According to PBE0-D3(BJ), the gas-phase reaction CoF3 → CoF2 + F has a d(Co-F) to the leaving ligand in the reactant of 1.716 angstrom, a total Wiberg-Mayer bond index to the leaving ligand of 0.64, a relaxed bond force constant k_relaxed for the bond that dissociates of 449 N/m, a QTAIM charge of the leaving ligand in the reactant of -0.61 e and an electronic dissociation energy with fragments kept at their geometries in the reactant of 358 kJ mol⁻¹. According to PBE0-D3(BJ), the gas-phase reaction CoF2 → CoF + F has a d(Co-F) to the leaving ligand in the reactant of 1.731 angstrom, a total Wiberg-Mayer bond index to the leaving ligand of 0.52, a relaxed bond force constant k_relaxed for the bond that dissociates of 408 N/m, a QTAIM charge of the leaving ligand in the reactant of -0.70 e and an electronic dissociation energy with fragments kept at their geometries in the reactant of 527 kJ mol⁻¹.